Task: estimate the r2SCAN meta-GGA result for Cs4Au2PSb (space group Amm2).
Answer: bulk modulus 17 GPa

Q: What does HSE06 hybrid DFT give for Ca4BiSe2Cl (space group I4/mmm)?
A: The bulk modulus is 41 GPa.

Q: What does PET-OMat-S (machine-learned potential) give for Ca2InBi5 (space group I4/mmm)?
A: The bulk modulus is 39 GPa.

Q: What does MACE-MPA-0 (machine-learned potential) give for Ba7Y3S2 (space group Cmmm)?
A: The bulk modulus is 18 GPa.

Q: What does GGA-PBEsol give for Zr2NiGeSi (space group C2/m)?
A: The bulk modulus is 161 GPa.

Task: estimate the PET-OMat-S (machine-learned potential) result for NiCoSn8 (space group C222).
Answer: bulk modulus 53 GPa

Q: What does SevenNet-l3i5 (machine-learned potential) give for SrIn2As2 (space group R-3m)?
A: The bulk modulus is 39 GPa.

Q: What does GGA-PBEsol give for Li2CdSiS4 (space group I-42m)?
A: The bulk modulus is 46 GPa.

Task: estimate the MACE-MPA-0 (machine-learned potential) result for Ti3Fe4 (space group I4/mmm).
Answer: bulk modulus 139 GPa

Q: What does GGA-PBEsol give for Ni2CoCuSn4 (space group P-3m1)?
A: The bulk modulus is 122 GPa.

Q: What does r²SCAN+D3(BJ) give for Ti3S5Te (space group P31m) (at the lattice parameters of Hf3S5Te)?
A: The bulk modulus is 14 GPa.

Q: What does r²SCAN+D3(BJ) give for CS2 (space group P4_2/mnm)?
A: The bulk modulus is 5 GPa.

Q: What does PET-OMat-S (machine-learned potential) give for Co3In2 (space group P-3m1)?
A: The bulk modulus is 102 GPa.

Q: What does SevenNet-l3i5 (machine-learned potential) give for Ir3Cu2Zn3 (space group Immm)?
A: The bulk modulus is 181 GPa.

Q: What does MACE-MPA-0 (machine-learned potential) give for HfZrVN2 (space group Cm)?
A: The bulk modulus is 219 GPa.

Q: What does r2SCAN meta-GGA give for CsRbBr2I4 (space group R-3m)?
A: The bulk modulus is 9 GPa.

Q: What does SevenNet-l3i5 (machine-learned potential) give for Ca2CuWO6 (space group C2/m)?
A: The bulk modulus is 97 GPa.

Task: estimate the HSE06 hybrid DFT result for ScRhGeAl4 (space group P4/mmm).
Answer: bulk modulus 107 GPa

Task: estimate the GGA-PBEsol result for Mn3CuPtNi7 (space group Pmmm).
Answer: bulk modulus 202 GPa

Task: estimate the SevenNet-l3i5 (machine-learned potential) result for TaCoNi2 (space group I4/mmm).
Answer: bulk modulus 200 GPa

Q: What does GGA-PBEsol give for Sr4Ni3Sb (space group Pmm2)?
A: The bulk modulus is 38 GPa.

Task: estimate the r2SCAN meta-GGA result for Nb3Ta2Mo2 (space group R-3m).
Answer: bulk modulus 207 GPa

Q: What does GGA-PBEsol give for BAl3P3As (space group P3m1)?
A: The bulk modulus is 90 GPa.

Q: What does PET-OMat-S (machine-learned potential) give for PtCu6 (space group R-3) (at the lattice parameters of NiCu6)?
A: The bulk modulus is 221 GPa.